Computed values

When SrPdO3 (C2221) is calculated with r2SCAN + SOC, the valence spin splitting is 23 meV, the valence spin splitting coefficient α is 0.12 eV Å and the conduction spin splitting is 12 meV.
When hexagonal Mn$_{5}$(AsO$_{4}$)$_{3}$Cl (P6$_{3}$/m) is calculated with r2SCAN+U, the hole mass (along c) is 0.44 m_e.
We ran r²SCAN on NaBCl4 (I-42m) and found that its hole mass (in the ab plane) is 1.8 m_e and its hole mass (along c) is 2.0 m_e.
We ran r2SCAN+rVV10 on triclinic C$_{24}$H$_{38}$N$_{2}$O$_{4}$ (P$\bar{1}$) and found that its energy above hull is 86 meV/atom, its cohesive energy is 4.60 eV/atom and its density is 1.24 g/cm³.